Calculated properties

rhombohedral Zr₂NTe (R3m, #160) | r²SCAN | spin polarization of the current (negative for minority spin): 0.00 % | smallest principal plasma frequency: 4.36 eV | max. eigenvalue of the ωp tensor: 4.47 eV | ρλ product: 13.9 10⁻¹⁶ Ω m² | resistivity–mean free path product along the most favorable axis: 13.0 10⁻¹⁶ Ω m² | resistivity × electron MFP, worst axis: 14.4 10⁻¹⁶ Ω m²
CoAs2O6 (P-31m) | r2SCAN+U | calculated density: 5.66 g/cm³ | formation energy ΔEcp relative to the most competing phases: -58 meV atom⁻¹
rhombohedral Sr₆BiAl(BO₃)₆ (43̄1̄1) (R3̄, #148) | r²SCAN | surface energy σ: 1.1 J m⁻²
tetragonal AgCuCdSnSe₄ (I4̄, #82) | r²SCAN | atomic volume: 26 Å3/atom
tetragonal Ni₁₅RhGe₄ (P4/mmm, #123) | r²SCAN | K0: 213 GPa
rhombohedral Zr₄BN₃ (R3̄m, #166) | r²SCAN | shear modulus G: 149 GPa | E: 367 GPa
orthorhombic zinc monoarsenide | r2SCAN, from the elastic constants | polycrystalline longitudinal sound velocity: 4.69 km s⁻¹ | shear-wave speed in the polycrystal: 2.72 km s⁻¹ | Debye characteristic temperature from elastic data: 333 K
MoFeSi (Pnma) | r²SCAN | ΔHf: -0.3 eV/atom
cubic CdZn₃Se₄ (P4̄3m, #215), temperature: 300 | PBEsol | c-axis lattice thermal conductivity at 300 K (BTE, PBEsol): 8.33 W/m·K
tetragonal La₅IrS₄ (110) (I4/mmm, #139) | r²SCAN | work function φ: 2.4 eV
rhombohedral Cu₂CdSn₃S₈ (R3̄m, #166) | r²SCAN | Debye sound velocity: 2.47 km s⁻¹ | max. P-wave velocity VP over all directions: 5.62 km s⁻¹ | minimum acoustic velocity v_min over all propagation directions: 1.66 km s⁻¹ | Zac (polycrystalline): 20.2 MRayl | Cahill–Watson–Pohl κL,min at T = 300 K: 0.61 W/m·K
rhombohedral magnesium zirconium trioxide (MgZrO₃) (R3̄, #148) | r2SCAN+rVV10 | K0: 159 GPa
LiAlTe2 (I-42d), (102) surface | r²SCAN | surface energy σ: 0.4 J m⁻²
orthorhombic NaPd₂Tl₃ (Cmcm, #63) | r²SCAN | calculated density: 10.55 g/cm³ | formation energy ΔEcp relative to the most competing phases: 11 meV atom⁻¹ | cohesive energy per atom: 2.80 eV/atom | total DOS at the Fermi energy: 0.48 per eV per atom
monoclinic Cs₂Na₂IrO₄ (113̄) (C2/m, #12) | r²SCAN | surface energy σ: 0.4 J m⁻²
CrB-type strontium monogermanide | r²SCAN | shear modulus G: 31 GPa | E: 74 GPa
cubic rubidium perchlorate (F4̄3m, #216) | r²SCAN | net magnetic moment μ: 0.0 μB/atom
orthorhombic Ti₃GaN (Cmcm, #63) | anisotropic Eliashberg theory in r2SCAN | r2SCAN superconducting critical temperature from the anisotropic Eliashberg equations with any spin–orbit coupling (SOC) correction applied: 0.3 K
orthorhombic LiY₂Sn₆ (Cmmm, #65) | derived from Eliashberg theory (on r2SCAN's linear response, with PBEsol's spin-orbit correction) | thermodynamic critical field Hc at 0 K: 0 mT
trigonal Y₂ScN₃ (P3̄m1, #164) | derived from AMSET without the carriers' screening of phonons (r2SCAN's bands fitted to HSE06's, with spin-orbit coupling), and from the phonons' Boltzmann equation (r2SCAN+rVV10) | dimensionless figure of merit at 900 K, optimised over electron concentration, with the phonon thermal conductivity scaled from 300 K: 0.335
rhombohedral Y₄Zn₃In (R3̄m, #166) | r²SCAN | K0: 64 GPa
kravtsovite (PdAg₂S) | r²SCAN | calculated density: 8.46 g/cm³ | formation energy ΔEcp relative to the most competing phases: 38 meV atom⁻¹ | cohesive energy per atom: 3.39 eV/atom | total DOS at the Fermi energy: 0.10 per eV per atom
orthorhombic calcium titanium oxide (Pnma, #62) | HSE06 | calculated E_gap: 3.9 eV [expt.: band gap 3.6 eV (orthorhombic)]
Pt2InSe3 (P-3m1) | Boltzmann equation in r2SCAN+rVV10 | off-diagonal share of the lattice thermal conductivity at 300 K from r2SCAN Boltzmann transport: 5.68 % | r2SCAN BTE mode-averaged phonon linewidth normalized by frequency at 300 K: 1.37 %